{"compound": "bare W(110) slab", "system": "C atom (in CH3; bonded to 3 H, and to 3 W of the surface; one of 2 alike) of reacted AlMe3 (split into CH3Al (on W) and 2 × CH3 (on W)), adsorbed at a surface density of 0.88 × 10¹⁴ per cm²", "method": "r2SCAN ΔSCF on r2SCAN+rVV10 geometries", "remark": "not checked against measurements; other products may be lower", "ΔBE(C 1s) vs. C bonded to 3 H and Al in AlMe3(g) (adsorbate-free surface work function added) [eV]": -0.18, "initial-state part of the C 1s shift (relative to C bonded to 3 H and Al in gaseous AlMe3, after adding the adsorbate-free surface's work function) [eV]": 3.07, "final-state (screening) part of the C 1s shift (relative to C bonded to 3 H and Al in gaseous AlMe3, after adding the adsorbate-free surface's work function) [eV]": -3.25}